First-principles data

[r²SCAN] L12 TiCo3 [Pm-3m], -1.2% biaxial strain in the (111) plane (remark: doubtful): calculated Eg = 0.00 eV